Formula & Space group & Case & Theory & Remark & Result & experiment \\
\hline
yttrium gallium oxide Y3GaO6 & R3, #146 & - & SevenNet-0 (machine-learned potential) & - & ΔHf -3.08 eV/atom & - \\
hafnium niobium titanium oxide HfNb2TiO8 & Pm, #6 & uniaxial [100] strain of -2.4% & r2SCAN meta-GGA & - & a-axis lattice constant 4.684 angstrom; lattice constant b 3.049 angstrom; lattice constant c 9.729 angstrom; mass per unit volume 6.455 g/cc; average distance from each atom to its closest neighbor 1.991 angstrom; d_min(Ti–first shell) 1.946 angstrom & - \\
zinc-blende GaSb & F-43m & at 3 GPa & DFT-LDA & - & directional harmonic mean hole mass ⟨1/mh*⟩⁻¹ 0.060 m_0 & GaSb (cubic, F-43m) at ambient pressure: hole mass = 0.4 m_e \\
scandium indium gallium nitride ScIn2GaN4 & P3m1, #156 & (0001)-plane biaxial strain: -1.2% & DFT (PBE) & - & ε⊥ (normal to the (0001) plane) 0.890 % & - \\
CSi7 & P-43m, #215 & - & SCAN & - & DOS within ~0.2 eV of EF 0.035 states/eV per atom & - \\
HfZrGe2O8 & I-4 & at 2.5 GPa & DFT (PBE) & - & average volume per atom 10.6 A^3/atom & - \\
aluminum molybdenum oxide Al6MoO12 & R-3, #148 & - & DFT (PBEsol) & doubtful & electron band mass 6.13 m_0 & - \\
barium titanium tin oxide Ba2TiSnO6 & P4/mmm, #123 & uniaxial [001] strain of -1.2% & DFT (PBE) & - & strain energy Es 1.523 meV per atom; uniaxial tensile stress (negative in compression) -2.820 GPa & - \\
10H-ZnS & P63mc & +4.5% uniaxial strain along [0001] & Stillinger-Weber (force field) & - & strain energy Es 8.030 meV per atom; uniaxial tensile stress (negative in compression) 3.147 GPa & - \\
AlIn2Ga3N6 & Cm & +1% uniaxial strain along [100] & HSE06@PBE & - & calculated direct gap Eg,dir 2.016 eV & - \\
S5SeZn6 & P-4m2, #115 & uniaxial [110] strain of +4.5% & DFT (PBE) & - & calculated direct gap Eg,dir 1.855 eV & - \\
Ga-Sn compound GaSn & Imm2, #44 & (001)-plane biaxial strain: -1% & SevenNet-l3i5 (machine-learned potential) & doubtful: it relaxed to a cell whose proportions differ from the given one's by over 8% & average volume per atom 23.5 A^3/atom & - \\
rock-salt PbTe & - & - & GFN1-xTB (tight binding) & - & compression modulus 96 GPa & bulk modulus = 39.76 GPa (NaCl-type, 298 K, adiabatic) \\
TiZrO4 & P4/nbm & - & MACE-MPA-0 (machine-learned potential) & - & average volume per atom 10.9 A^3/atom & - \\
CrTiCN & Pm & - & r2SCAN meta-GGA & - & average volume per atom 9.4 A^3/atom & - \\
tantalum niobium carbide Ta3Nb2C5 & C2/m, #12 & uniaxial [010] strain of +1% & PET-OMAD-S (machine-learned potential) & - & strain energy Es 1.007 meV per atom; uniaxial tensile stress (negative in compression) 3.070 GPa & - \\